Simulation summary

crystal	symmetry	theory	result
intermetallic Au2InSn3	Ibam	r2SCAN	interband ε2 (0.5 eV) 104; interband ε2 (0.75 eV) 78; interband ε2 (1 eV) 62; interband ε2 (1.25 eV) 49; interband ε2 (1.5 eV) 30; interband ε2 (2 eV) 18
intermetallic ScFe6Al6	Immm	r2SCAN	field gradient Vzz (Sc) -0.99 ×10²¹ V/m²; field gradient's asymmetry (Sc) 0.47; quadrupole coupling size (Sc) 5.28 MHz; highest NQR line (Sc) 1.11 MHz